Compound & Space group & Theory & Calculated smallest valence-to-conduction band separation at the same k-point [eV] \\
\hline
CaCrSi$_2$O$_6$ & C2/c, No. 15 & HSE06 & 3.09 \\